Calculated properties

compound	system	theory	remark	result
In-Ga-Zn oxide (amorphous, 2:3:1 metal atomic ratio)	10 O atoms (those within 4 Å of the defect) at interstitial H (charge -1; as H on metal; nearest metals Ga at 1.7 Å, Zn at 1.7 Å, Ga at 2.5 Å, In at 3.5 Å and In at 3.6 Å)	r²SCAN	not checked against measurements; a learned potential made the glass; usually not the lowest form at this charge; includes a lasting rearrangement of the glass; without the cell's charged background, about 0.2 eV higher per unit of positive charge	average initial-state O 1s core-level binding energy shift relative to the same atoms in the defect-free structure -0.09 eV
reaction MoCp2Cl2(g) + 2 CH3CH2OH(g) → Mo(s) + 2 CpH(g) + 2 CH3CHO(g) + 2 HCl(g)	-	optB88-vdW//rev-vdW-DF2	this method missed its lab check, putting depositions too far uphill	ΔE_rxn (electronic) 3.01 eV; Gibbs free energy of reaction at 200 °C and 1 bar partial pressure of each gas 0.21 eV; Gibbs free energy of reaction at 300 °C and 1 bar partial pressure of each gas -0.27 eV; Gibbs free energy of reaction at 400 °C and 1 bar partial pressure of each gas -0.75 eV